crystal; symmetry; functional; density [g/cm³]; mean distance to the nearest neighbour [Å]; lattice constant a [Å]; lattice constant c [Å]; mean distance from the Ga site to its 6 nearest neighbours [Å]
Ga2ScInN4; R3m; GGA-PBEsol; 6.913; 2.182; 3.124; 30.29; 2.160